Simulation summary

Crystal, Symmetry, Method, K_0 [GPa]
Fe3CoSi4 (iron cobalt silicide), R3, r²SCAN, 223
NiAs-type PtSn, P63/mmc, GGA-PBEsol, 148